With MACE-MPA-0 (machine-learned potential), we obtain for Yb₄S₃O (Pm-3m) a bulk modulus B of 64 GPa.
With r2SCAN, we obtain for a (110) slab of calcium bromide chloride (P2/m) (7.1 Å thin film) a calculated lowest direct band-gap energy E_dir of 5.228 eV.
Calculations on a Hᵢ[0] center in rubidium hexachloroplumbate(IV) (Fm-3m) (36-atom supercell, referenced to the pure elements) with PBEsol (remark: doubtful: the cell's symmetry or starting geometry may have kept it from a lower structure) yield an E_f of 1.88 eV.
Calculations on a neutral In-on-P antisite (site 1 of 5) in In4GaP5 (Cm) (30-atom cell, from the pure elements) with r2SCAN yield an E_f of 3.05 eV.
Calculations on a V_O[0] center (site 4 of 4) in HfZr₂TiO₈ (Cmm2) (24-atom supercell, referenced to the pure elements) with SevenNet-0 (machine-learned potential) yield an E_f of 5.40 eV.
Calculations on TiSn₃S₈ (R-3m) with r2SCAN yield a calculated largest energy gap near the Fermi level of 0.876 eV and a calculated energy gap between occupied and unoccupied states of 0.876 eV.
Calculations on a (001) slab of CuAl₅ (around 13 Å thick, {111} surface in the parent cubic setting, substitutional Ga on the outermost Al sites) with RPBE (remark: doubtful) yield a near-Fermi-level density of states (DOS, window half-width ≈ 0.2 eV) of 0.337 states/eV per atom.
With PBEsol, we obtain for NaAgPtH₄ (I-4m2) a ρ of 7.001 g/cm³, a ⟨dNN⟩ of 1.859 Å, a cell length a of 5.022 Å, a cell length c of 6.206 Å, an average bond length from Na to its 8 closest atoms of 2.361 Å and an average bond length from Ag to its 8 closest atoms of 2.361 Å.
Calculations on Al₃Ni₂ (R-3m) with PBEsol yield a formation energy of -0.35 eV/atom. As measured, Al3Ni2 (hexagonal, P-3m1) has a formation enthalpy of -282.4 kJ/mol (298 K).
With HSE03, we obtain for a (11-20) slab of MgMnMo₂N₄ (P-3m1) (5.7 Å thin film) a total magnetic moment per atom of 0.41 μB/atom.
Calculations on a (010) slab of Fe₂Co (Fmmm) (9.9 Å thin film) with PBEsol yield a ⟨dNN⟩ of 2.393 Å, an extent of the slab's atomic coordinates along the surface normal of 7.982 Å and a smallest interatomic separation of 2.342 Å.
Calculations on a (11-20) slab of In₄GaAs₄Sb (R3m) (8.6 Å thin film) with PBE (remark: doubtful: it includes the strain energy of another functional's geometry) yield a surface energy γ of 0.42 J/m^2.
With PBE, we obtain for a (110) slab of RbNaClI (P4mm) (9.7 Å thin film) a ⟨dNN⟩ of 2.953 Å, an extent of the slab's atomic coordinates along the surface normal of 6.540 Å and a smallest interatomic separation of 2.633 Å.
Calculations on an ultrathin sheet of antimony tritelluride (R-3m) (3 ML) with optB88-vdW yield an energy of cleavage of 0.40 J/m^2.
With PBEsol, we obtain for a neutral N vacancy in HfZrCN (P3m1) (36-atom cell) an average displacement of first-nearest-neighbor atoms away from the defect site of 0.063 Å and a maximum change in position of a host atom of 0.127 Å.
Calculations on an ultrathin sheet of indium(II) telluride (R3m) (3 ML) with PET-OMAD-S+D3(BJ) (machine-learned potential) yield an energy of cleavage of 0.52 J/m^2.